Computed values

When TaNb2C3 (Immm) is calculated with PET-OMat-S (machine-learned potential), the bulk modulus is 295 GPa.